HSE run on Cs2SiH6 [Fm-3m], +1% uniaxial strain along [001] finished: density ρ = 3.190 g/cm3, avg. NN distance rNN = 1.929 Å, shortest center-to-vertex distance in the Si coordination polyhedron = 1.607 Å, longest Si–neighbour distance in the first coordination sphere = 1.607 Å, mean ε_trans = -0.310 %
HSE06+BSE run on Rb3CoH6 [Fm-3m], at 3 GPa finished: median optical transition energy = 7.710 eV
GW (G₀W₀@PBEsol) run on BiGeScTe4, nanosheet, ε_biax = +0.5% in plane (remark: doubtful: the step to a band edge, which was taken from another method's bands, may not hold here) finished: calculated E_gap = 1.37 eV
MEAM (force field) run on TiNi7 intermetallic [P-6m2] finished: compression modulus = 167 GPa
r2SCAN+D3(BJ) run on FSeY [C2/m] finished: mean radius of the first coordination shell around the yttrium site = 2.308 Å
evGW0@r2SCAN run on PNS2Cl6 [Immm] finished: calculated direct gap Eg,dir = 4.646 eV
HSE run on Li2PtH6 (lithium platinum hydride) [Fm-3m], uniaxial strain ε = -1% along [110] finished: calculated direct gap Eg,dir = 5.570 eV, energy difference ΔE with respect to the unstrained lattice = 0.233 meV atom⁻¹, stress along the uniaxial loading direction (positive for tension) = -0.669 GPa
PET-MAD-S 1.6 (machine-learned potential) run on SrAgAs [Immm] finished: GH = 28.96 GPa, Hill Young's modulus EH = 72.73 GPa, total energy with respect to the P-6m2 structure = 100.9 meV atom⁻¹, Poisson's ratio (Voigt–Reuss–Hill average) = 0.256, longitudinal wave speed cL in a polycrystal = 3.863 km s⁻¹, aggregate shear-wave velocity VS = 2.213 km s⁻¹
HSE run on Y4Pt3Ga intermetallic [Pmm2], (001) plane strained biaxially by +2% finished: calculated E_gap = 0.00 eV
PBEsol0 run on Ga2F3 (gallium fluoride) [C2/m], at 4 GPa finished: calculated direct gap Eg,dir = 4.320 eV
vdW-DF-C09 run on FeAu2In intermetallic [Pmmm] finished: DOS within ~0.4 eV of EF = 0.725 states/eV per atom, maximum local spin moment = 2.611 μ_B
GGA-PBEsol run on Nb2MoRu intermetallic [P4/mmm] finished: DOS within ~0.2 eV of EF = 0.487 states/eV per atom